{"compound": "S", "space_group": "P3221", "method": "HSE06 hybrid DFT", "theoretical minimum direct band gap [eV]": 3.19}
{"compound": "YSbS3", "space_group": "Pnma", "method": "rev-vdW-DF2", "theoretical minimum direct band gap [eV]": 1.29}
{"compound": "Ge1 O7 Ta2", "space_group": "C2/c, no. 15", "method": "r2SCAN+rVV10", "theoretical minimum direct band gap [eV]": 3.62}
{"compound": "O7 Ti1 Y2", "space_group": "P21/m, no. 11", "method": "r2SCAN+rVV10", "theoretical minimum direct band gap [eV]": 0.39}